Calculated properties

According to PBEsol, the band of the scissor of NH2 bonded to Ga (the 3rd highest in wavenumber of 4 such; 2 modes per cell) on GaN(0001) slab with its topmost Ga atoms present as 75% Ga–NH2 and 25% Ga–NH3 (simulation cell of 1.0 nm²) (remark: the slab has an unscreened polarization field) has an intensity-weighted mean harmonic frequency of 1503 cm-1. According to PBEsol ΔSCF on r2SCAN+rVV10 geometries, an N atom (in C6H6N; bonded to H and C, and to In of the surface) of the adsorbed product of the step OH* + aniline → NHPh* + H2O on hydroxylated cubic bixbyite In2O3(111) (3.4 bridging OH/nm²) (areal coverage of 0.56 per square nanometer) (remark: not checked against measurements; the product may have lower forms) has a N 1s binding energy shift relative to N bonded to 2 H and C in gas-phase aniline of -3.36 eV. According to ωB97M-V//ωB97X-D3(BJ), the gas-phase dissociation Et2S2 → CH3CHSSCH2CH3 + H (parent molecule: diethyl disulfide) (remark: not checked against measurements) has a 0 K bond dissociation energy of 3.97 eV. At the r2SCAN + T-matrix and Boltzmann transport level, a Ca-on-C substitution (CaC) in 3C-SiC (defect charge +3, spin moment 1 μ_B, off-site Ca configuration, n_def = 1×10²⁰ cm⁻³, scattering by free carriers excluded) (remark: this method missed its lab check on dopants that give free carriers; the defect's scattering is probably a little low; leaves out scattering by the defect's spin or reorientation; may not be converged in the phonon mesh) shows a decrease in the lattice contribution to the thermal conductivity at 300 K of 64 % and a 1/κ_defective − 1/κ_pristine at 300 K of 3.5 m K/kW. According to r2SCAN+rVV10, the reaction N-H* + SiMe3(NMe2) → N-SiMe2(NMe2)* + CH4 (first ligand exchange) on β-Si3N4(0001) bearing 6.0 NH2 groups and 6.0 NH groups per nm² (surface supercell of 1.50 nm²) has a d(H–C) at the TS (bond formed) of 1.64 angstrom, a d(Si–N) at the TS (bond formed) of 1.89 angstrom, a d(N–H) at the TS (bond cleaved) of 1.14 angstrom, a d(Si–C) at the TS (bond cleaved) of 2.45 angstrom and a lower limit of the transition-state imaginary frequency of 752 cm-1. At the detailed balance with unit sticking on RPBE//rev-vdW-DF2 level, AlH2(CH3O) adsorbed on Al-terminated Al3Ta(110) (remark: the same calculation in rev-vdW-DF2 missed its lab check on binding energies) shows a log10(k_des/s⁻¹) at 200 °C of -1.1, a log10(k_des/s⁻¹) at 300 °C of 2.1 and a log10(k_des/s⁻¹) at 400 °C of 4.4. According to transition-state theory on optB88-vdW//r2SCAN+rVV10, the reaction OH* + HexSH → C6H13S* + H2O (HexSH = hexanethiol) on SiOCH, modeled as methylated amorphous SiO2 with 2.8 Si-CH3 and 1.4 OH per nm² (1.45 nm² slab cell, gas phase at 10 Pa) (remark: r2SCAN+rVV10 missed its lab check on sticking probabilities; one patch of a glass that a learned potential made; the slab may have a lower form) has a log10(net TOF / s⁻¹) at 150 °C, without competing reactions of -10.2, a log10(net TOF / s⁻¹) at 250 °C, without competing reactions of -8.6, a log10(net TOF / s⁻¹) at 350 °C, without competing reactions of -7.5 and a log10(net TOF / s⁻¹) at 450 °C, without competing reactions of -6.7. According to r2SCAN+rVV10, a free-standing (110) film of 8 cation layers cut from polar orthorhombic (Pca21) HfO2 (polar axis c, bare) (remark: not checked against measurements) has a surface energy γ (mean of both faces) of 2.1 J/m², a total energy relative to the bulk m-phase (P21/c) of 635.0 meV per cation, a parent bulk phase energy with the monoclinic (P21/c) bulk set to zero of 44.8 meV per cation and a magnitude of the vacuum potential step across the slab of 0.00 eV. At the LAK on r2SCAN geometries level, an O atom (bonded to 2 In and 1 Zn; 2.96 Å from the defect) at interstitial H (charge -1; as H on metal; nearest metals Zn at 1.6 Å, In at 2.1 Å, Ga at 2.7 Å, In at 2.8 Å and In at 3.3 Å) in non-crystalline In–Ga–Zn oxide with [In]:[Ga]:[Zn] = 2:2:1 (remark: such values missed their lab check; a learned potential made the glass; usually not the lowest form at this charge; includes a lasting rearrangement of the glass) shows an electric quadrupole coupling constant C_Q of the O-17 nucleus of 4.52 MHz. At the RPBE on rev-vdW-DF2 geometries level, one hafnium atom on an unsupported, defect-free monolayer of 1H-TaS2 (remark: the same calculation in r2SCAN+rVV10 missed its lab check) shows a binding energy at the most stable site, relative to the free atom (positive = bound) of 6.29 eV and a ΔE_TS for atom permeation, referenced to the gas-phase atom of -2.75 eV. According to r2SCAN+rVV10, V/N co-doped Hf0.5Zr0.5O2 (antipolar o-phase, Pbca, 6.25% V on cation sites, 3.12% N on anion sites) (zero external stress, random alloy modelled by one Hf15Zr15V2O62N2 SQS) has an average AIM (Bader) charge of V of 2.16 e, an average AIM (Bader) charge of Hf of 2.73 e, an average AIM (Bader) charge of Zr of 2.69 e, an average AIM (Bader) charge of O of -1.34 e and an average AIM (Bader) charge of N of -1.14 e. According to DD-PBE0 on HSE06 geometries, the C–H complex (C_{Al}–H_{i}) in corundum (Al2O3) (charge +1, spin 1/2, about C1 symmetry, nucleus: H with 1 O at 0.98 Å, part of the defect, 2.16 Å from the atom with the most spin) (remark: this charge is never the stable one) has a ¹H Fermi contact coupling of 0.15 MHz, a T(¹H) (A∥ = A_iso + 2T) of 4.05 MHz and a Voronoi spin population of the atom of 0.007 electrons. At the r2SCAN level, the Ta–H complex (Ta_{Zr}–H_{i}) in monoclinic ZrO2 (P21/c) (charge 0, C1 symmetry, local vibrational mode: the highest of 3, mainly a stretch of Ta-H) shows a KE(defect H)/KE(mode) of 0.99. At the transition-state theory on r2SCAN+rVV10 level, the reaction Si(nPr)(OMe)3 → Si(nPr)(OMe)2* + OMe* (Si(nPr)(OMe)3 = trimethoxy(propyl)silane) on amorphous Ta2O5 with 4.7 OH per 100 Å² of surface (1.27 nm² slab cell, gas phase at 10 Pa) (remark: this method missed its lab check on sticking probabilities; one patch of a glass that a learned potential made; the slab has a lower form) shows a log10 of the prefactor of the reaction from the adsorbed state in s⁻¹ at 250 °C of 12.4 and a log k (base 10, k in s⁻¹) for the surface reaction from the adsorbed state at 250 °C of 4.5. According to r2SCAN+rVV10, one NH3 molecule in non-crystalline SiCN hydrogenated to 39 at.% H (cell formula Si36N22C28H54) (passing through a ring of 13 Si, 10 C and 3 N at one cell's bottleneck, centered 1.84 Å from the nearest atom of the glass before gas insertion, closest approach H to H 2.01 Å) (remark: not checked against measurements; the glass is a bond-switching model) has a gas permeation barrier, taken as the maximum insertion energy along the easiest path through the glass with respect to the free gas of 0.37 eV, a diffusion barrier (highest point on the lowest-barrier path through the glass, relative to the lowest-energy site) of 0.90 eV and a ZPE correction to the activation energy of permeation of 0.08 eV. According to LAK on r2SCAN geometries, an O vacancy (charge +1; the missing O was bonded to 2 In and 1 Ga; nearest metals In at 2.0 Å, In at 2.1 Å, Ga at 2.3 Å, Ga at 3.5 Å and In at 3.8 Å) in melt-quenched amorphous InGaZnO4 (quench rate 270 K/ps) (remark: not checked against measurements; a learned potential made the glass; this form is never the stable one in HSE06) has an In, Ga and H hyperfine-induced ESR width (SD of the full spectrum about its centre) of 461.8 mT, a standard deviation of the full EPR spectrum due to In, Ga and H hyperfine splittings excluding the largest-contributing nucleus of 25.2 mT and a spin participation ratio (as a fraction of a cell of about 170 atoms) of 0.034. At the r2SCAN+rVV10 level, the etch step (*Ge)2(*GeH)SiH + H(g) → (*Ge)(*GeH)SiH2 + *Ge• (H• breaking the Si-Ge back bond, from the Si side; Ge in place of three of the site's Si neighbours) on Si(100)(2×1)-H, one H atop each dimer atom (cell area 1.18 nm²) (remark: not checked against measurements) shows a reaction energy from the separated reactants to the product of -1.16 eV. At the LDA level, Be-substituted rocksalt MgO (2 Be_Mg per 16-f.u. cell) ((111) layer, ε_biaxial = -1%, one quasi-random configuration, SG P1, pseudocubic setting with a ≤ b ≤ c) (remark: not checked against measurements) shows an a-axis lattice constant of 4.113 angstrom, a b of 4.113 angstrom, a c lattice parameter of 4.116 angstrom, a formula unit volume V_fu of 17.41 Å3 and a maximum lattice angle deviation from 90° of 0.5 °. According to ωB97M-V/SMD//B3LYP-D4, the aqueous cleavage of the Si-O bond of Si(OSi(OH)3)(OH)2-OSi(OH)3 (a cluster model of SiO2) by HF (1 M etchant, 3 more waters treated explicitly, associative channel) (remark: this method missed its lab check) has a largest free energy barrier at 25 °C measured from the reactants or any preceding minimum of 49.5 kJ/mol, a per-bond log10 TST rate (rate in s⁻¹) for 1 M etchant at T = 25 °C of 4.1 and a base-10 logarithm of the second-order rate constant per bond in L/(mol·s) from the Eyring equation at 25 °C and infinite dilution of 4.1. At the optB88-vdW//r2SCAN+rVV10 level, the reaction O-H* + HfCl4 → O-HfCl3* + HCl at a full inhibitor layer of butanethiol (bound by BuSH + OH* → C4H9S* + H2O; 2.7 per nm²) on amorphous TiO2 with 4.1 OH per 100 Å² of surface (supercell area of 1.46 nm²) (remark: not checked against measurements; one patch of a glass that a learned potential made) shows a reaction energy from the separated reactants to the adsorbed products of -1.08 eV and a reaction energy between isolated reactants and isolated products of -0.50 eV. At the PBE0-D3(BJ)/SMD//B3LYP-D4 with no outer waters level, the aqueous conversion of [Hf(H2PO2)(OH)3(H2O)2] (distorted octahedral, singlet, ligand bound by 1 O) to [Hf(H2PO2)(OH)3(H2O)] (trigonal bipyramidal, singlet, ligand bound by 1 O) (balanced by liquid water; ligand, in any protonation state: hypophosphite) (remark: not checked against measurements) shows a standard Gibbs energy change (ΔG°, 25 °C) of 15.3 kJ/mol. According to HSE06, a Si dangling bond (backed by three Si, a centre of the Pb family) near the interface of SiO2/Si(111) (1.1 angstroms inside the silicon from interface 1) (remark: one site in one model; this method failed its lab check) has a Fermi energy relative to the Si VBM at which charge states +1 and 0 are equally stable of 0.15 eV, a CTL (+1/0) depth below the Si CBM of 0.97 eV, a defect level (+1/0) above E_V of a-SiO2 of 3.65 eV, a trap depth below the conduction band of amorphous SiO2, +1/0 transition of 3.82 eV, a Fermi energy relative to the Si VBM at which charge states 0 and -1 are equally stable of 1.07 eV and a CTL (0/-1) depth below the Si CBM of 0.06 eV. According to rev-vdW-DF2, ring-opening of surface-bound cyclo[CCCHCHCH] into CCHCHCHC* on the aluminum/cobalt-terminated (110) facet of CoAl has a breaking C–C bond length in the transition state of 2.10 angstrom, a magnitude of the TS imaginary frequency with the slab atoms held fixed of 283 cm-1, a net QTAIM charge on the adsorbate in the transition state of -1.61 e and a ZPE difference between transition state and initial state of -0.05 eV. According to rev-vdW-DF2, Al(N(CH3)2)F adsorbed on Al-terminated γ-TiAl(110) has a net atoms-in-molecules (AIM) charge of the adsorbate of -0.60 e, a work function change upon adsorption at one adsorbate per 1.37 nm² of -0.08 eV and a harmonic ν_max of the adsorbate of 2986 cm-1. At the transition-state theory on optB88-vdW//r2SCAN+rVV10 level, the reaction Ru(EtCp)2 → Ru(EtCp)* + EtCp* (Ru(EtCp)2 = bis(ethylcyclopentadienyl)ruthenium) at a full inhibitor layer of butylphosphonic acid (bound by BuPO3H2 → PC4H10O3* + ½ H2; 5.9 per nm²) on clean Mo(110) surface (1.54 nm² slab cell, gas phase at 10 Pa) (remark: not checked against measurements; a structure isn't fully relaxed; a surface atom is drawn up, over an unknown barrier; from a constrained structure, not a true saddle; its electronic state is in doubt; with estimated vibrations) shows a log k (base 10, k in s⁻¹) for the surface reaction from the adsorbed state at 250 °C of -73.5. According to RPBE ΔSCF on r2SCAN+rVV10 geometries, a C atom (bonded to H and 2 C) of gaseous acetylacetone (enol) (Hacac) (isolated molecule) has a C 1s core ionization energy (vacuum-level reference, calibrated using one measured peak) of 290.05 eV and a C 1s binding energy shift relative to C bonded to 4 H in gas-phase CH4 of -0.79 eV. At the rev-vdW-DF2 level, the reaction SiBr2Cl2* → SiBr2Cl* + Cl* on Si-terminated NbSi2(10-12) (remark: a lower path, on which other bonds change too, may exist) shows a stretched Cl-Si bond length in the TS geometry (bond breaking) of 2.17 angstrom, a magnitude of the TS imaginary frequency with the slab atoms held fixed of 80 cm-1, a net QTAIM charge on the adsorbate in the transition state of -0.25 e and a ZPE difference between transition state and initial state of -0.02 eV. At the B2GP-PLYP-D3(BJ)//ωB97X-D3(BJ) level, the gas-phase dissociative ionization e⁻ + CoHF2 → CoF2⁺ + H + 2 e⁻ (remark: not checked against measurements; spin-contaminated) shows a thermochemical threshold at 0 K of 12.23 eV. At the scalar-relativistic ωB97M-V level, the sodium–calcium neutral-atom pair in isolation (lowest-energy electronic solution found, vs. two non-interacting atoms) (remark: not checked against measurements) shows an interaction energy at a separation of 0.125 Å of 11010.6 eV, an interaction energy at a separation of 0.15 Å of 8048.3 eV, an interaction energy at a separation of 0.2 Å of 4656.0 eV, an interaction energy at a separation of 0.25 Å of 2918.4 eV, an interaction energy at a separation of 0.3 Å of 1961.9 eV and an interaction energy at a separation of 0.35 Å of 1400.7 eV. According to optB88-vdW//rev-vdW-DF2, the reaction Ti(CH3CH(CH3)O)3(NH2)* → Ti(CH3CH(CH3)O)3(NH)* + H* on N/Ti-terminated TiN(100) (remark: the same calculation in rev-vdW-DF2 missed its lab check) has an activation energy from the adsorbed reactant of 1.49 eV. At the LDA level, SrTiO3 in the perovskite structure with 1 La and 1 Al substituting for Sr and Ti, respectively, per 4 f.u. ((001) film, +1% biaxial misfit strain, most stable of the configurations tested, P1 phase, pseudocubic frame with a ≤ b, mechanically clamped single domain at 0 K) (remark: the same calculation in r2SCAN+rVV10 missed its lab check; for one orientation of the dopants; the cell is polar, so this may be a frozen ferroelectric's response; omits the quantum motion that keeps real SrTiO3 non-polar) shows a lowest principal static k-value of 51.8, an intermediate principal static relative permittivity of 132 and a largest principal zero-frequency dielectric constant of 201. According to r2SCAN-D4/SMD//B3LYP-D4, the aqueous cleavage of the Si-N bond of Si(OH)2-NH in the ring Si(OH)2NH(SiH2NH)2 (a cluster model of silicon nitride) by water (in neat water with 3 additional explicit waters, direct route without adduct formation) (remark: this method missed its lab check; ωB97M-V's Si-N barriers are far below those from measured etch rates) has a largest free energy barrier at 25 °C measured from the reactants or any preceding minimum of 84.3 kJ/mol and a log₁₀(k_TST/s⁻¹) per bond (pure H₂O, 25 °C) of -2.0.